Computed values

Calculations on the gas-phase dissociative electron attachment e⁻ + MoCl4(NEtMe) → MoCl3(NEtMe)⁻ + Cl with r²SCAN-D4//ωB97X-D3(BJ) (remark: not checked against measurements) yield a thermodynamic threshold energy at 0 K of 0.63 eV.
Calculations on surface-bound CH3NHCH2CH2N(CH3)CH3 on silicon-terminated CoSi2(111) with rev-vdW-DF2 yield a ΔE_ZPE upon adsorption of 0.11 eV, a q_ads (Bader) of -0.04 e, a ΔWF on adsorption, 1.12 nm² per adsorbate of -1.96 eV and an upper end of the adsorbate's harmonic vibrational spectrum of 3236 cm⁻¹.
Calculations on a two-Si-backed N dangling-bond trap near Si3N4 on polar-face Al0.25Ga0.75N (3.4 Å into the amorphous Si3N4 from interface 2, the N face, (000-1), of Al0.25Ga0.75N against Si3N4, Fermi level at the VBM of Al0.25Ga0.75N, against H2 molecules) with HISS (remark: one site in one model; the defect moves or rebonds away from this site; not checked against measurements) yield a defect formation energy with the hydrogen-passivated site as the starting structure, charge +1 of 0.40 eV.
With transition-state theory on rev-vdW-DF2//r²SCAN+rVV10, we obtain for MoO2Cl2 adsorbed on a full inhibitor layer of acetic acid (bound by AcOH + OH* → C2H3O2* + H2O; 5.4 per nm²), less one molecule per cell, on OH-terminated amorphous Al2O3 (7.2 OH nm⁻²) (in-plane cell area 1.11 nm²) (remark: not checked against measurements; one patch of a glass that a learned potential made; the reference layer relaxed to a lower form; the slab has a lower form; with estimated vibrations) an Arrhenius E_des for intact molecular desorption at 400 °C of 0.89 eV, a log10 of the molecular desorption rate constant in s⁻¹ at 250 °C of 9.2, a log10 of the molecular desorption rate constant in s⁻¹ at 400 °C of 11.2 and a log10 of the molecular desorption rate constant in s⁻¹ at 550 °C of 12.4.
Calculations on CCHCHC(O)CHC on Mo(110) with RPBE//rev-vdW-DF2 (remark: the same calculation in rev-vdW-DF2 missed its lab check) yield an E_form (ref. CH4(g), H2O(g), H2(g)) of 6.70 eV.
With r²SCAN+rVV10, we obtain for the band of the Mo-O stretch of O bonded to Hf and Mo (the higher in wavenumber of 2 such; one mode per cell) at the reacting site after the step MoO2Cl2 → MoO2Cl* + Cl* on m-HfO2(-111) surface without adsorbates (1.3 nm² per periodic cell) (remark: the product may have lower forms) a d_avg of the bonds involved in the stretching mode of 1.720 Å and a Cartesian force constant of the bonded pair projected onto the bond axis of 41.2 eV/Å².
Calculations on an Sc_Al–Sc_Al complex at the 180° (10-10) DW in wurtzite-phase AlN (IDB*, zigzag orientation, q = 0, defect components at r1 = (0.333, 0.667, 0) and r2 = (-0.667, -0.333, 0) (non-polar parent cell), wall cross-section 185 Å² per defect) with LDA on r²SCAN+rVV10 geometries (remark: not checked against measurements) yield an E_bind (defect–wall, positive when attractive) of 0.089 eV and an absolute value of the defect energy difference between the two domains of 0.000 eV.
Calculations on cyclo[CH2CHCHCH2CHCHCHCH]_ads → cyclo[CH2CHCHCHCHCHCHCH]_ads + H_ads at the copper (111) surface with harmonic transition-state theory on RPBE//rev-vdW-DF2 yield a 300 °C reverse rate constant per site at unit coverages, log10(k/s⁻¹) of 8.3 and a common logarithm of the reaction probability per molecule striking the surface from the gas at 300 °C of -17.5.
Calculations on a surface Zn atom (bonded to 3 O, and to N of the adsorbate; 1.5 Å below the adsorbate-free surface's top heavy atom) beside intact adsorbed ZrCp(NMe2)3 on bare a-InGaZnO4 (θ = 0.86 nm⁻²) with PBEsol ΔSCF on r²SCAN+rVV10 geometries (remark: its lab check passed, but had no case like this; one small patch, and a learned potential made the glass; at best metastable, as a reacted form is lower) yield a Zn 2p3/2 CLS relative to the substrate component of 0.00 eV.
With r²SCAN+rVV10, we obtain for a substrate-free ZrO2 film 6 cation layers thick, cut parallel to the (001) plane of the monoclinic P21/c crystal (1 NH3 adsorbed on each surface per 27 Å² cell) (remark: not checked against measurements) a surface stress component parallel to the 5.13 Å lattice vector (positive = tensile) of -0.05 N/m, a surface stress perpendicular to the 5.13 Å cell edge (tensile positive) of 0.47 N/m and a magnitude of the shear component of the surface stress along the 5.13 Å axis of 0.51 N/m.
Calculations on the reaction OH* + Hhfac → hfac* + H2O (Hhfac = hexafluoroacetylacetone (enol)) on amorphous SiO2 with 4.1 OH per nm² (1.45 nm² cell, gas at 10 Pa) with transition-state theory on r²SCAN+rVV10 (remark: not checked against measurements; one patch of a glass that a learned potential made; the slab has a lower form) yield an Arrhenius desorption energy E_des of the gaseous product, T = 250 °C of 0.27 eV, a log10 A (s⁻¹) for desorption of the gaseous product at 250 °C of 14.9 and a log10 of the desorption rate constant of the gaseous product in s⁻¹ at 250 °C of 12.2.
With r²SCAN+rVV10, we obtain for the reaction O-H* + O-Hf(NEtMe)3* → (O)2Hf(NEtMe)2* + HNEtMe (later ligand exchange; following O-H* + Hf(NEtMe)4 → O-Hf(NEtMe)3* + HNEtMe; the grafted Hf is bonded to one O of the surface) on Si(100)-(2×1), OH + H on every dimer, non-alternating (all OH on the same side of the dimer row) (in-plane supercell area 1.18 nm²) (remark: not checked against measurements; may be largely strain) a ΔE_rxn (separated products) of -0.03 eV, an energy change of reaction up to the adsorbed products of -0.98 eV and a desorption energy E_des (gaseous product) of 0.95 eV.
With HSE06 hybrid DFT, we obtain for Ag substituting for Si in disilicon dinitride oxide (Si2ON2) [Cmc21, #36] (remark: less sure for a partly filled d or f shell; the host's gap may be too narrow) a donor level (0/+) above Ev of 0.41 eV, a donor level (0/+) below Ec of 6.19 eV, an acceptor level (−/0) above Ev of 1.47 eV, an acceptor level (−/0) below Ec of 5.13 eV, a double acceptor level (2−/−) above Ev of 2.72 eV and a double acceptor level (2−/−) below Ec of 3.87 eV.
With BEEF-vdW on rev-vdW-DF2 geometries, we obtain for an ordered monolayer of the thiol C11H25NS (R-SH → RS* + ½ H2, R = 11-aminoundecyl) on bare Ru(0001) substrate (1-molecule cell, 3.97 molecules/nm²) (remark: not checked against measurements) a ΔE_rxn per molecule (vs uncoated surface + gas, negative if favourable) of -2.55 eV and a surface work function prior to functionalisation of 5.23 eV.
Calculations on Lu5Tl3 intermetallic [P63/mcm, #193] (r2SCAN-relaxed structure) with r²SCAN+SOC yield a G/A (ballistic) across (0001) of 0.225 ×10¹⁵ S/m², a G/A (ballistic) across (10-10) of 0.202 ×10¹⁵ S/m², a G/A (ballistic) across (11-20) of 0.204 ×10¹⁵ S/m² and a G/A (ballistic) across (10-11) of 0.223 ×10¹⁵ S/m².
With PBE0-D3(BJ)//ωB97X-D3(BJ), we obtain for gaseous CH2FCl (name: chlorofluoromethane) a first vertical ionization energy of 11.58 eV and an adiabatic ionization energy (AIE) of 11.33 eV.